| formula | space group | case | theory | result |
|---|---|---|---|---|
| trigonal Mg3RhPt2 intermetallic | P-3m1, no. 164 | Cd incorporated on the Mg sublattice (next to 4 Pt and 4 Rh), 1 in 24 | DFT (PBEsol) | density of states within about 0.4 eV of the Fermi energy 0.245 states/eV per atom |
| Ca3PdGa3Ge2 | P-62m | - | MACE-MPA-0 (machine-learned potential) | mean atomic volume 20.9 Å3/atom |